First-principles data

We ran DFT-r2SCAN on quaternary Heusler MnCoNiSn (F-43m) (+1% biaxial strain in the (001) plane, other dimensions held) and found that its mean nearest-neighbour distance is 2.632 Å, its d_min(Mn–first shell) is 2.632 Å and its first-shell Mn bond distance (max.) is 2.632 Å. When strontium stannate (C2/m, no. 12) (on the lattice of CaSnO3) is calculated with DFT-r2SCAN, the mean nearest-neighbour distance is 2.054 Å and the avg. NN distance at the Sr site (6 neighbors) is 2.458 Å. We ran MS-PBEl on iridium monoboride (P63/mmc, no. 194) and found that its mean atomic volume is 10.3 Å³ per atom. We ran DFT-PBEsol on MgCdZn3Te5 (R3m, no. 160) and found that its C13 is 28.00 GPa, its C33 is 83.42 GPa, its C44 is 14.64 GPa, its polycrystalline Poisson's ratio ν (Hill average) is 0.322, its aggregate compressional wave velocity V_P is 3.575 km/s and its polycrystalline shear wave velocity is 1.830 km/s. When Na2PbGeSe4 (Cm) (+2.25% biaxial strain in the (010) plane) is calculated with SevenNet-l3i5 (machine-learned potential), the mean atomic volume is 26.8 Å³ per atom. We ran DFT-HSE06 on L12 Ni3Ge (Pm-3m) (remark: without LO-TO splitting) and found that its highest optical phonon frequency at Γ is 298 1/cm. When HgCd2Sn2Te5 (Imm2, no. 44) (on the lattice of HgPb2Sn2Te5) is calculated with DFT-PBEsol, the density of states N(E) averaged over approximately E_F ± 0.2 eV is 0.299 states/eV per atom. We ran DFT-r2SCAN on CdSe (I4/m) and found that its wavenumber of the lowest-lying optical phonon at the Brillouin zone centre (negative if imaginary) is 27.23 1/cm. When CdYAsSe (R3m, no. 160) is calculated with DFT (LDA), the formation energy is -0.75 eV per atom. When Cd4BeSe2Te3 (Imm2) is calculated with PET-OMat-S (machine-learned potential), the G_Hill is 17.00 GPa, the E_VRH is 44.96 GPa, the polycrystalline Poisson's ratio ν (Hill average) is 0.322, the aggregate compressional wave velocity V_P is 3.466 km/s, the polycrystalline shear wave velocity is 1.775 km/s and the elastic Debye temperature θ_D is 189.0 K. When SrLaAuSTe2 (Cmcm, no. 63) is calculated with PBEsol+D3, the harmonic average of the effective mass of holes over crystal directions is 0.289 m0. When CsRbAu2Te2Se4 (C2, no. 5) (+0.5% uniaxial strain along [100]) is calculated with HISS, the computed minimum direct band gap is 2.301 eV. We ran TM on Sr2AgAuO4 (C2/m, no. 12) and found that its harmonic average of the effective mass of holes over crystal directions is 0.629 m0 and its energy of mixing ΔE_mix (reference states: SrAuO2 and SrAgO2, both in space group C2/m) is 23.43 meV/atom. When ordered Mg0.25Cd0.75S (P3m1, no. 156) (+3% uniaxial strain along [0001], other dimensions held) is calculated with DFT-PBEsol, the computed energy band gap is 1.30 eV. We ran DFT-PBEsol on wurtzite-derived zinc silicon nitride (+1% biaxial strain in the (001) plane) (remark: without LO-TO splitting) and found that its highest optical phonon frequency at Γ is 912 1/cm. When TaNbMo2C2 (P3m1, no. 156) is calculated with r2SCAN-L, the density of states N(E) averaged over approximately E_F ± 0.2 eV is 0.371 states/eV per atom. When CuAgCdGeTe4 (I-4) is calculated with DFT-PBEsol, the formation energy is -0.12 eV per atom. We ran DFT-HSE06 on MgZnSi2Sb3P (P1, no. 1) and found that its mean atomic volume is 26.3 Å³ per atom. When BaPb2SnTe4 (P2/m) is calculated with DFT-HSE06, the computed minimum direct band gap is 1.105 eV. When rhombohedral lanthanum aluminate (R-3c, no. 167) (+2.4% biaxial strain in the (10-10) plane, other dimensions held) is calculated with DFT-PBEsol, the strain energy per atom is 15.09 meV/atom and the average in-plane normal stress (+ tensile, − compressive) is 9.640 GPa. We ran r2SCAN+SOC on BaMgCuAs2 (I-4m2, no. 119) and found that its computed energy band gap is 0.00 eV. When In2S2Se (I41md) is calculated with optB88-vdW, the formation energy is -0.60 eV per atom. When Ba2SnS4 (Ama2) is calculated with PBEsol+D3, the harmonic average of the effective mass of holes over crystal directions is 0.801 m0. We ran PET-OMat-S (machine-learned potential) on Ti3ReAu2 (P4/mmm, no. 123) and found that its C44 is 71.80 GPa, its polycrystalline Poisson's ratio ν (Hill average) is 0.334, its aggregate compressional wave velocity V_P is 4.388 km/s, its polycrystalline shear wave velocity is 2.193 km/s and its elastic Debye temperature θ_D is 286.8 K.